1. BaPd2SnSb (space group P21/m), (010) surface, 9.3 Å film: BEEF-vdW (remark: doubtful: it includes the strain energy of another functional's geometry) surface energy γ 0.7 J/m2
2. BaThSb2 (space group R-3m), (11-20) surface, 4.6 Å film: r2SCAN surface energy γ 0.7 J/m2